Ta2WSb (space group P42/mmc), (211) surface
functional: r2SCAN+rVV10
surface energy σ: 2.31 J/m^2

Pt4SeS3 (space group P2), (011) surface
functional: DFT (r2SCAN)
surface energy σ: 1.08 J/m^2

InGe2P (space group Cm), (201) surface
functional: r2SCAN+rVV10
remark: may be polar
surface energy σ: 0.95 J/m^2

triclinic Pd<sub>5</sub>Au<sub>2</sub>O<sub>8</sub> (space group No. 2), (103) facet
functional: DFT (r2SCAN)
surface energy σ: 0.92 J/m^2

monoclinic Ti<sub>3</sub>CN (space group No. 12), (010) facet
functional: DFT (r2SCAN)
surface energy σ: 2.61 J/m^2

orthorhombic PbBrF (space group No. 62), (101) facet
functional: DFT (r2SCAN)
surface energy σ: 0.23 J/m^2

tetragonal Cd<sub>2</sub>ZnTe<sub>3</sub> (space group No. 131), (221) facet
functional: r2SCAN+rVV10
remark: perhaps lowered by a distortion
surface energy σ: 0.21 J/m^2

SrPt2Ge2 (space group I4/mmm), (001) surface
functional: DFT (r2SCAN)
surface energy σ: 0.97 J/m^2

monoclinic NaGeNbO<sub>5</sub> (space group No. 14), (001) facet
functional: r2SCAN+rVV10
surface energy σ: 1.24 J/m^2

monoclinic K<sub>3</sub>TaNb<sub>2</sub>O<sub>6</sub>(BO<sub>3</sub>)<sub>2</sub> (space group No. 8), (001) facet
functional: DFT (r2SCAN)
surface energy σ: 0.74 J/m^2

SrLaNb2O3N3 (space group P1), (010) surface
functional: DFT (r2SCAN)
surface energy σ: 1.47 J/m^2

monoclinic KMg<sub>2</sub>BiSe (space group No. 10), (100) facet
functional: r2SCAN+rVV10
surface energy σ: 0.46 J/m^2